niobium triselenide (NbSe3) in P21/m, no. 11, after r2SCAN structural relaxation, unit cell with b < a < c | r²SCAN + Boltzmann transport with a constant mean free path (remark: this method missed its lab check; without dispersion, so weakly bound layers or chains may lie too far apart; so anisotropic that a polycrystal's value can lie far from the mean; numerically unsure, as it hardly conducts in one direction) | apparent carrier density from the size of the mean Hall coefficient at 295 K: 0.0986 ×10²² cm⁻³
ScNi in Pm-3m, no. 221, r2SCAN lattice parameters and atomic positions | HSE06 + Boltzmann transport with a constant mean free path (remark: the same calculation in r2SCAN missed its lab check) | apparent carrier density from the size of the mean Hall coefficient at 295 K: 15.5 ×10²² cm⁻³ | Hall mobility at 295 K per nm of mean free path: 0.558 cm²/(V s)
LaAuAl3 in I4mm, no. 107, r2SCAN lattice parameters and atomic positions | r²SCAN + Boltzmann transport with a constant mean free path (remark: this method missed its lab check) | apparent carrier density from the size of the mean Hall coefficient at 295 K: 1.59 ×10²² cm⁻³ | Hall mobility at 295 K per nm of mean free path: 1.74 cm²/(V s)
Li3Zn2Sn4 in P63/mmc, no. 194, r2SCAN lattice parameters and atomic positions | r²SCAN with spin–orbit coupling + Boltzmann transport with a constant mean free path (remark: the same calculation in r2SCAN missed its lab check) | apparent carrier density from the size of the mean Hall coefficient at 295 K: 0.488 ×10²² cm⁻³ | Hall mobility at 295 K per nm of mean free path: 3.74 cm²/(V s)
Ni4Au2Si7 in C2/m, no. 12, r2SCAN-optimized geometry with lattice parameters b < c < a | LAK + Boltzmann transport with a constant mean free path (remark: the same calculation in r2SCAN missed its lab check; so anisotropic that a polycrystal's value can lie far from the mean) | apparent carrier density from the size of the mean Hall coefficient at 295 K: 0.721 ×10²² cm⁻³ | Hall mobility at 295 K per nm of mean free path: 3.44 cm²/(V s)
tetragonal titanium beryllide, r2SCAN lattice parameters and atomic positions | HSE06 + Boltzmann transport with a constant mean free path (remark: the same calculation in r2SCAN missed its lab check; so anisotropic that a polycrystal's value can lie far from the mean) | apparent carrier density from the size of the mean Hall coefficient at 295 K: 2.03 ×10²² cm⁻³ | Hall mobility at 295 K per nm of mean free path: 2.47 cm²/(V s)
LuOsB2 in Pnma, no. 62, after r2SCAN structural relaxation, unit cell with b < a < c | PBEsol + Boltzmann transport with a constant mean free path (remark: the same calculation in r2SCAN missed its lab check) | apparent carrier density from the size of the mean Hall coefficient at 295 K: 3.06 ×10²² cm⁻³ | Hall mobility at 295 K per nm of mean free path: 0.687 cm²/(V s)
AuCu3-type LuPd3, r2SCAN lattice parameters and atomic positions | r²SCAN with spin–orbit coupling + Boltzmann transport with a constant mean free path (remark: the same calculation in r2SCAN missed its lab check) | apparent carrier density from the size of the mean Hall coefficient at 295 K: 2.20 ×10²² cm⁻³ | Hall mobility at 295 K per nm of mean free path: 2.10 cm²/(V s)
BaIrP in P213, r2SCAN structure | r²SCAN + Boltzmann transport with a constant mean free path (remark: this method missed its lab check) | apparent carrier density from the size of the mean Hall coefficient at 295 K: 0.653 ×10²² cm⁻³ | Hall mobility at 295 K per nm of mean free path: 2.51 cm²/(V s)
SrPd2Bi2 in P21/m, no. 11, after r2SCAN structural relaxation, unit cell with b < a < c | HSE06 + Boltzmann transport with a constant mean free path (remark: the same calculation in r2SCAN missed its lab check; without dispersion, so weakly bound layers or chains may lie too far apart; so anisotropic that a polycrystal's value can lie far from the mean) | apparent carrier density from the size of the mean Hall coefficient at 295 K: 5.87 ×10²² cm⁻³ | Hall mobility at 295 K per nm of mean free path: 0.539 cm²/(V s)
ScPdSi in Pnma, no. 62, after r2SCAN structural relaxation, unit cell with b < a < c | HSE06 + Boltzmann transport with a constant mean free path (remark: the same calculation in r2SCAN missed its lab check; so anisotropic that a polycrystal's value can lie far from the mean) | apparent carrier density from the size of the mean Hall coefficient at 295 K: 1.80 ×10²² cm⁻³ | Hall mobility at 295 K per nm of mean free path: 1.80 cm²/(V s)
ZrCuSi2 in P4/nmm, r2SCAN structure | r²SCAN with spin–orbit coupling + Boltzmann transport with a constant mean free path (remark: the same calculation in r2SCAN missed its lab check) | apparent carrier density from the size of the mean Hall coefficient at 295 K: 1.26 ×10²² cm⁻³ | Hall mobility at 295 K per nm of mean free path: 3.21 cm²/(V s)
B20 rhodium silicide in P213, no. 198, r2SCAN lattice parameters and atomic positions | HSE06 + Boltzmann transport with a constant mean free path (remark: the same calculation in r2SCAN missed its lab check; the mean Hall coefficient's sign depends on the scattering that is assumed) | apparent carrier density from the size of the mean Hall coefficient at 295 K: 0.768 ×10²² cm⁻³ | Hall mobility at 295 K per nm of mean free path: 0.870 cm²/(V s)
C14 ZrOs2, r2SCAN lattice parameters and atomic positions | PBEsol + Boltzmann transport with a constant mean free path (remark: the same calculation in r2SCAN missed its lab check) | apparent carrier density from the size of the mean Hall coefficient at 295 K: 6.25 ×10²² cm⁻³ | Hall mobility at 295 K per nm of mean free path: 0.625 cm²/(V s)
molybdenum diphosphide (MoP2) in Cmc21, no. 36, at the r2SCAN equilibrium geometry, lattice constants ordered a < c < b | HSE06 + Boltzmann transport with a constant mean free path (remark: the same calculation in r2SCAN missed its lab check; so anisotropic that a polycrystal's value can lie far from the mean) | apparent carrier density from the size of the mean Hall coefficient at 295 K: 0.412 ×10²² cm⁻³ | Hall mobility at 295 K per nm of mean free path: 2.23 cm²/(V s)
molybdenum nickel boride (Mo2NiB2) in Immm, no. 71, r2SCAN-relaxed structure, a < b < c | r²SCAN + Boltzmann transport with a constant mean free path (remark: this method missed its lab check; the bands' parts of the mean Hall coefficient nearly cancel, so unequal scattering could change even its sign) | apparent carrier density from the size of the mean Hall coefficient at 295 K: 8.40 ×10²² cm⁻³ | Hall mobility at 295 K per nm of mean free path: 0.436 cm²/(V s)